Task: estimate the SevenNet-l3i5 (machine-learned potential) result for InGaCrAlO6 (R3).
Answer: Debye temperature from elastic wave velocities 602.6 K

Q: What does DFT (PBEsol) give for trigonal Cd6Se5Te (P31m, #157)?
A: The Debye temperature from elastic wave velocities is 176.3 K.